{"compound": "PdAg2", "space_group": "C2/m", "system": "(100) surface, 4.6 Å film", "method": "DFT (PBEsol)", "mean distance to the nearest neighbour [Å]": 2.738, "distance between the film's outermost nuclei [Å]": 2.469, "shortest distance between two atoms [Å]": 2.664}
{"compound": "sodium potassium chloride (NaKCl2)", "space_group": "R-3m, rhombohedral", "method": "r2SCAN meta-GGA", "theoretical band gap [eV]": 5.66}
{"compound": "Si3Ge9N16", "space_group": "P1, triclinic", "method": "DFT-LDA", "mean electron mass [m_e]": 0.34}
{"compound": "Sb4AsTe4Br", "space_group": "Cm, monoclinic", "system": "atomically thin sheet, 1L", "method": "PBE+D3(BJ)", "theoretical band gap [eV]": 0.75}
{"compound": "ε-indium monoselenide", "space_group": "P-6m2, hexagonal", "system": "atomically thin sheet, 2-layer slab", "method": "PBE+D3(BJ)", "ionization energy [eV]": 5.64}
{"compound": "zinc-blende silicon carbide", "system": "N_{C} center, substitution level 1/16", "method": "PBEsol+D3", "remark": "doubtful", "net spin moment of the cell [μB]": 0.087, "largest spin moment on one atom [μB]": 0.002}
{"compound": "hafnium zirconium nitride (HfZr2N3)", "space_group": "C2/m, monoclinic", "system": "(100) face, film thickness 13.7 Å", "method": "DFT (PBE)", "work function [eV]": 2.35}
{"compound": "cubic sodium sulphide", "system": "(110) face, film thickness 7.0 Å", "method": "HSE06@PBE", "theoretical band gap [eV]": 2.91}
{"compound": "Ga2AsBi", "space_group": "R3m, rhombohedral", "system": "Sb_{As} center, substitution level 1/13", "method": "MACE-MPA-0 (machine-learned potential)", "substitution energy [eV]": 0.14}
{"compound": "potassium zinc phosphide (K4ZnP2)", "space_group": "R-3m, rhombohedral", "system": "(11-20) face, film thickness 14.1 Å", "method": "DFT (PBE)", "ionization energy [eV]": 2.78}
{"compound": "WMo2VSO7", "space_group": "Cm", "method": "PBE+D3(BJ)", "energy of mixing from WMo2VS8 and WMo2VO8 in the Cm structure [meV/atom]": 34.80}
{"compound": "magnesium zinc oxide (MgZnO2)", "space_group": "P-6m2, hexagonal", "system": "(11-20) face, film thickness 8.8 Å", "method": "HSE06@PBE", "theoretical band gap [eV]": 2.91, "experiment": "Mg0.5Zn0.5O (alloy): band gap = 4.5 eV (film, metastable solid solution)"}